Calculated properties

[r2SCAN+rVV10] isolated slab with 8 metal-atom layers built from bulk ferroelectric Pca21 ZrO2 in the (110) orientation, polar axis along c, each face with 3 extra O in peroxide form per 37 Å² surface cell (remark: the same calculation in HSE06 missed its lab check; the k-mesh can miss a band edge): ionization energy from the bulk VBM averaged over both surfaces = 8.09 eV
[r2SCAN on HSE06 geometries] wurtzite GaN (P6_3mc), defect pair of Ge substituting for Ga and a Ga vacancy defect, charge +1, spin 3/2, about C1 symmetry, nucleus: Ga with 4 N at 1.93 to 1.94 Å, 1.94 Å from the atom with the most spin (remark: the ground state is unsure): ⁶⁹Ga quadrupole coupling constant = 9.62 MHz, atomic spin population (Voronoi partitioning) = -0.004 electrons